Calculated properties

1. yttrium hafnium antimonide YHfSb (P4/nmm, no. 129), (001) surface plane, 8.1 Å thick film: DFT (PBEsol) surface energy 0.98 J/m2
2. Mg2Pb3S4Se(11-20) slab (R-3m, no. 166), 4.0 Å thick film: HSE06 hybrid DFT surface energy 0.16 J/m2
3. BaZn2Sb2 (P-3m1), (10-11) surface, 10.5 Å film: DFT-LDA (remark: doubtful: it includes the strain energy of another functional's geometry) surface energy 0.36 J/m2
4. gadolinium lutetium oxide GdLuO3 (Pnma, no. 62), (001) surface plane, 8.4 Å thick film: PBEsol+SOC surface energy 1.29 J/m2